Computed values

compound	symmetry	case	method	remark	result
S2W	-	free-standing 2D crystal, in-plane strain: -1%, biaxial	GFN1-xTB (tight binding)	-	average electron effective mass 0.42 mₑ
HfCo2GeSi4	Pm	-	r²SCAN	doubtful: it includes the strain energy of another functional's geometry	ΔE_f -0.20 eV atom⁻¹